[ωB97M-V/SMD//B3LYP-D4] transition state in the aqueous cleavage of the Si-Si bond of SiH2(SiH3)-SiH3 (a cluster model of silicon) by water, 2 further explicit waters, in pure water, direct path with no adduct; at this point: Si-O forms, Si-Si breaks and H transfer: WBI(Si–Si_leaving) = 0.37, q_IAO(central Si) = 0.70 e, IAO atomic charge on the departing Si atom = -0.13 e, Si-O WBO (bond being formed) = 0.62
[ωB97M-V/SMD//B3LYP-D4] second transition state in the aqueous oxidation of the Si-Si bond of Si(OH)2-Si on an edge of a ten-atom cage cut from silicon and capped with H, as on a (100) face (a cluster model of silicon) by H2O2 with HF, 3 further explicit waters, etchant at 1 mol/L, its parts already together, multistep oxidation; at this point: Si-O forms, Si-Si breaks, O-O breaks and 2 H transfers: WBI(Si–Si_leaving) = 0.66, q_IAO(central Si) = 1.25 e, IAO atomic charge on the departing Si atom = -0.04 e
[ωB97M-V/SMD//B3LYP-D4] first transition state in the aqueous oxidation of the Si-Si bond of SiH(SiH3)(OH)-SiH3 (a cluster model of silicon) by peracetic acid with HF, 3 further explicit waters, etchant at 1 mol/L, its parts already together, multistep oxidation; at this point: Si-O forms and H transfer: WBI(Si–Si_leaving) = 0.97, q_IAO(central Si) = 0.66 e, IAO atomic charge on the departing Si atom = 0.37 e, Si-O WBO (bond being formed) = 0.30
[ωB97M-V/SMD//B3LYP-D4] the first intermediate in the aqueous cleavage of the Si-Si bond of SiH(SiH3)F-SiH3 (a cluster model of silicon) by water (helped by H3PO4), 3 further explicit waters, etchant at 1 mol/L, associative path; at this point: adduct: WBI(Si–Si_leaving) = 0.81, q_IAO(central Si) = 0.90 e, IAO atomic charge on the departing Si atom = 0.16 e, Wiberg bond order (WBO) of the new silicon–oxygen bond = 0.62
[ωB97M-V/SMD//B3LYP-D4] first transition state in the aqueous oxidation of the Si-Si bond of SiH2-Si on an edge of a ten-atom cage cut from silicon and capped with H, as on a (100) face (a cluster model of silicon) by peracetic acid with HF, 3 further explicit waters, etchant at 1 mol/L, its parts already together, multistep oxidation; at this point: Si-O forms: WBI(Si–Si_leaving) = 0.97, q_IAO(central Si) = 0.36 e, IAO atomic charge on the departing Si atom = 0.03 e, Si-O WBO (bond being formed) = 0.13